At the SevenNet-0 (machine-learned potential) level, a neutral C vacancy in RbTlC2O6 in R-3 (30-atom cell, from the pure elements) shows a formation energy of 5.47 eV.

According to r2SCAN, a neutral Zn vacancy in Sc2Zn2O5 in P-3m1 (36-atom cell, from the pure elements) has a formation energy of 5.37 eV.

According to PBEsol, a neutral Zr interstitial in Zr4GaSnN2 in P-6m2 (32-atom cell, from the pure elements) (remark: doubtful) has a formation energy of 1.66 eV.

At the PET-OMat-S (machine-learned potential) level, a neutral Se vacancy defect (v<sub>Se</sub>) (site 1 of 5) in Nb1 S3 Se5 W3 in Pm (24-atom supercell, referenced to the pure elements) (remark: doubtful: it includes the strain energy of another functional's geometry) shows a formation energy of 2.58 eV.

According to PBEsol, the neutral Ga self-interstitial (Ga<sub>i</sub>) in Ga2 S1 Se2 in I4<sub>1</sub>md (50-atom supercell, referenced to the pure elements) has a formation energy of 1.38 eV.

At the LDA level, a neutral Te vacancy defect (v<sub>Te</sub>) (site 5 of 9) in S1 Te9 Zn10 in P1 (40-atom supercell, referenced to the pure elements) (remark: doubtful: it includes the strain energy of another functional's geometry) shows a formation energy of 3.38 eV.

At the HSE06 level, a neutral O vacancy defect (v<sub>O</sub>) (3-fold site) in Nb2 O6 Sr1 Ta2 in P4/mmm (33-atom supercell, referenced to the pure elements) (remark: doubtful: it includes the strain energy of another functional's geometry) shows a formation energy of 6.35 eV.

At the r2SCAN level, a neutral N interstitial in Y2IrGa in P4/mmm (32-atom cell, from the pure elements) shows a formation energy of -1.91 eV.

At the r2SCAN level, a neutral Sb vacancy defect (v<sub>Sb</sub>) in Co1 Hf3 Sb2 Zr3 in P-62m (27-atom supercell, referenced to the pure elements) shows a formation energy of 4.42 eV.

According to LDA, a neutral Sn-on-Cu antisite defect (Sn<sub>Cu</sub>) in a sheet of Br6 Cu2 Sn1 (36-atom supercell, referenced to the pure elements) (remark: doubtful: it includes the strain energy of another functional's geometry) has a formation energy of -0.78 eV.

At the PBEsol level, a neutral Ba vacancy defect (v<sub>Ba</sub>) in Ba2 Na2 O2 S4 U1 in P-1 (44-atom supercell, referenced to the pure elements) shows a formation energy of 6.17 eV.

At the r2SCAN level, a neutral Pd-on-Sn antisite defect (Pd<sub>Sn</sub>) in Ba1 P2 Pd4 Sn1 in P4/mmm (32-atom supercell, referenced to the pure elements) shows a formation energy of 1.56 eV.

According to PBEsol, a neutral Au-on-Ca antisite defect (Au<sub>Ca</sub>) in Au2 Ba1 Ca1 in Fm-3m (32-atom supercell, referenced to the pure elements) has a formation energy of 0.95 eV.

According to PBEsol, a neutral H interstitial (H<sub>i</sub>) in Ge1 Mg3 P4 Rb2 in C222 (30-atom supercell, referenced to the pure elements) has a formation energy of 0.60 eV.

At the PET-OMAD-S (machine-learned potential) level, a neutral Zn interstitial in Cd5ZnS2Te4 in Pm (24-atom cell, from the pure elements) shows a formation energy of 1.66 eV.

According to LDA, a neutral vanadium vacancy defect (Va<sub>V</sub>) (site 3 of 4) in Al1 V15 in Pm-3m (Al-rich environment, 32 atoms per supercell) (remark: doubtful: it includes the strain energy of another functional's geometry) has a formation energy of 3.27 eV.

According to r2SCAN, a neutral F vacancy in CsSrF3 in R-3c (30-atom cell, from the pure elements) has a formation energy of 6.57 eV.

According to r2SCAN, a neutral Pt vacancy defect (v<sub>Pt</sub>) (site 4 of 4) in Ca2 Hf1 P3 Pt7 in I-4m2 (26-atom supercell, referenced to the pure elements) has a formation energy of 1.68 eV.

According to r2SCAN, a neutral C interstitial (C<sub>i</sub>) in Al1 Ru6 Ti5 in Immm (24-atom supercell, referenced to the pure elements) has a formation energy of 1.93 eV.

According to vdW-DF-cx, a neutral In vacancy defect (v<sub>In</sub>) in H1 In1 S1 in P-1 (24-atom supercell, referenced to the pure elements) (remark: doubtful: it includes the strain energy of another functional's geometry) has a formation energy of 2.53 eV.

According to HSE06, a neutral Pt-on-Pd antisite defect (Pt<sub>Pd</sub>) (site 1 of 2) in Cr1 Pd6 Pt1 in P4/mmm (32-atom supercell, referenced to the pure elements) (remark: doubtful: it includes the strain energy of another functional's geometry) has a formation energy of -0.18 eV.

According to SOGGA11, a neutral Pd-on-Pt antisite defect (Pd<sub>Pt</sub>) in La4 Pd3 Pt1 in Pmm2 (32-atom supercell, referenced to the pure elements) (remark: doubtful: it includes the strain energy of another functional's geometry) has a formation energy of 0.71 eV.

At the LDA level, a neutral Bi-on-Te antisite defect (Bi<sub>Te</sub>) (next to 1 Bi, 1 Ge and 2 Sb) in Bi1 Ge1 Sb1 Te4 in P2 (28-atom supercell, referenced to the pure elements) shows a formation energy of 0.49 eV.

According to r2SCAN+D3(BJ), the neutral In self-interstitial (In<sub>i</sub>) in Al2 Ga1 In1 P4 in I-4 (32-atom supercell, referenced to the pure elements) has a formation energy of 5.22 eV.